LAK with a full core hole on r²SCAN geometries run on amorphous InGaZnO4, hydroxyl's O at interstitial H (charge +1) (remark: such values missed their lab check; a learned potential made the glass; some sites aren't minima in HSE06; some sites include a lasting rearrangement of the glass) finished: first-moment (centroid) shift ΔE of the O K-edge absorption versus the same atom in the defect-free host, mean for the 8 sites coordinated to 1 In and 1 Ga = 1.00 eV, shift of the centroid of the O K-edge absorption (relative to the same atom without the defect, mean over the 8 sites where it's bonded to 1 In, 1 Ga and 1 Zn) = 0.76 eV, first-moment (centroid) shift ΔE of the O K-edge absorption versus the same atom in the defect-free host, mean for the 4 sites coordinated to 1 In and 1 Zn = 0.75 eV, first-moment (centroid) shift ΔE of the O K-edge absorption versus the same atom in the defect-free host, mean for the 11 sites coordinated to 1 In and 2 Zn = 0.95 eV
DFT-PBEsol run on perovskite PbTiO3, stress-free, space group P4mm, pseudocubic axes a ≤ b ≤ c (remark: not checked against measurements; functionals give different forms of the perovskite cell) finished: average polar displacement of Ti along a = 0.000 angstrom, average polar displacement of Ti along b = 0.000 angstrom, mean Ti polar displacement along the c axis = 0.376 angstrom
r²SCAN+rVV10 run on free-standing HfO2(111) (rhombohedral R3 parent phase, thickness of 5 cation layers), indexed on a 5.1 × 5.1 × 5.1 Å cell, at -1.5% biaxial strain, bare, faces named by its polarization as cut (remark: not checked against measurements; the film left that phase as it relaxed, and what it became depends on the search) finished: interlayer spacing between cation layers 1 and 2 (numbered from the positively polarized surface) = 2.949 angstrom, interlayer spacing between cation layers 2 and 3 (numbered from the positively polarized surface) = 3.014 angstrom, interlayer spacing between cation layers 3 and 4 (numbered from the positively polarized surface) = 3.013 angstrom, interlayer spacing between cation layers 4 and 5 (numbered from the positively polarized surface) = 2.948 angstrom
rev-vdW-DF2//r²SCAN+rVV10 run on bare cobalt(0001), reaction [C5H7O2]* + Ru(tmm)(CO)3 → [C5H7O2]Ru(tmm)(CO)2* + CO (Ru(tmm)(CO)3 = tricarbonyl(trimethylenemethane)ruthenium) at a full inhibitor layer of acetylacetone (enol) (bound by Hacac → C5H7O2* + ½ H2; 2.7 per nm²), less one molecule per cell,, A = 1.47 nm² per cell (remark: not checked against measurements; other bonds change too) finished: E(adsorbed products) − E(separated reactants) = -1.19 eV, reaction energy from the separated reactants to the separated products = -0.24 eV
DFT (LDA) run on Y-doped polar orthorhombic ZrO2 (Pca2₁) with Y on 6.25% of cation sites and charge-compensating vacancies on 1.56% of O sites, uniform switching with polar-spacer interchange, (111) film, ε_biax = -2%, one quasirandom Zr30Y2O63 cell (remark: the same calculation in r2SCAN+rVV10 missed its lab check; real films switch at far lower fields) finished: forward intrinsic coercive field (maximum-slope estimate from the switching path) = 10.8 MV/cm, intrinsic Ec from the steepest slope of the path (backward) = 8.2 MV/cm
DFT-r2SCAN run on cubic indium(III) arsenide in #216, point defect Li_In, charge state -2 finished: distance between Li and its 4 nearest As neighbours = 2.51 angstrom
ωB97M-V//ωB97X-D3(BJ) run on gas-phase dissociation BMe2(NH2)⁺ → BMe2 + NH2⁺ (remark: not checked against measurements) finished: dissociation energy D_0 = 7.34 eV
r²SCAN+rVV10 run on bare SnO2 rutile (110) surface, surface Sn atom (bonded to 5 O; 1.6 Å below the surface's top heavy atom; one of 6 alike) finished: shortest Sn-O bond distance = 1.98 angstrom, d_max(Sn–O) = 2.05 angstrom
B2GP-PLYP-D3(BJ)//ωB97X-D3(BJ) run on gas-phase dissociative electron attachment e⁻ + GeCl3(NEtMe) → GeCl3⁻ + NEtMe (remark: not checked against measurements) finished: 0 K thermochemical threshold energy = -0.66 eV
r²SCAN+rVV10 run on restructured a-Al2O3 with OH groups after adsorption of 5.4 HCl molecules per nm², surface area of 1.11 nm² per cell (remark: a rebuilt layer, which a real surface needn't reach; one patch of a glass that a learned potential made) finished: mean Bader charge on the unmodified surface, lifted Al bonded to 3 added Cl = 2.57 e, mean Bader charge of lifted surface Al bonded to 3 Cl from the added atoms, after modification = 2.50 e, Al–O bond length before modification, averaged over the intact back bonds of raised surface Al bonded to 3 added Cl = 1.832 angstrom, avg. Al–O backbond length, post-modification (intact bonds only, raised surface Al with 3 added Cl attached) = 1.789 angstrom
a collision-limit estimate on CCSD(T)//PBE0-D3(BJ) run on gas-phase reaction GeH3Cl → GeH3 + Cl (remark: not checked against measurements) finished: upper-limit estimate of log10(k∞ / s⁻¹) at T = 200 °C = -26.9, upper-limit estimate of log10(k∞ / s⁻¹) at T = 300 °C = -19.3, upper-limit estimate of log10(k∞ / s⁻¹) at T = 400 °C = -14.0
r²SCAN+rVV10 run on Al impurity replacing Hf at the 180° DW on (010) in the polar o-phase (Pca2_1) of Hf0.5Zr0.5O2, with the tetragonal pattern kept and the polar layers in register, cations ordered in planes that alternate along c, at -2% biaxial strain across the polar axis, charge -1, defect at (0, 0, 0) of the non-polar parent's cell, one defect per 53 Å² of wall finished: minimum Al bond length at the lowest-energy domain-wall site = 1.83 angstrom, Bader charge of Al at its most stable site at the domain wall = 2.59 e, shortest bond length of Al in the energetically favored domain = 1.84 angstrom, Bader charge on Al in the energetically favoured domain = 2.59 e
a mean-field microkinetic model on r²SCAN+rVV10//rev-vdW-DF2 (worse than guessing on published processes) run on thermal ALD of IrSi on Si-terminated IrSi(011) (axes b < a < c) from Ir(C2H4)2Cp, then SiHCl3, then H2, doses: 10 Pa for 2 s then 100 Pa for 10 s then 100 Pa for 10 s, with 5 s purges (remark: this model missed its lab check; growth from the precursor alone may be false; the model has no sink for the precursor's carbon, so any that stays limits growth; no sign that the precursor is stable; a dose's limit may be the assumed depth at some temperatures) finished: upper temperature limit of the ALD window (scanned from 50 to 400 °C) = 400 °C
CCSD(T)//ωB97X-D3(BJ) run on gas-phase bond fission of GeHF2Cl yielding GeF2Cl + H (remark: not checked against measurements) finished: bond dissociation energy at 0 K = 3.60 eV
scalar-relativistic r²SCAN run on an isolated pair of neutral Na and Tl atoms, lowest electronic state found, classical scattering by the repulsive part of the potential, Tl striking Na at rest, by laboratory energy (remark: not checked against measurements) finished: nuclear stopping power per unit atomic number density at 989 eV = 708 eV Å², nuclear stopping power per unit atomic number density at 2967 eV = 1280 eV Å², nuclear stopping power per unit atomic number density at 9890 eV = 2170 eV Å², nuclear stopping power per unit atomic number density at 29670 eV = 3230 eV Å²
a collision-limit estimate on ωB97M(2)//PBE0-D3(BJ) run on gas-phase reaction CrO2Cl2 → CrOCl2 + O (remark: not checked against measurements; far from the other functionals) finished: upper-limit estimate of log10(k∞ / s⁻¹) at T = 200 °C = -37.2, upper-limit estimate of log10(k∞ / s⁻¹) at T = 300 °C = -27.5, upper-limit estimate of log10(k∞ / s⁻¹) at T = 400 °C = -20.7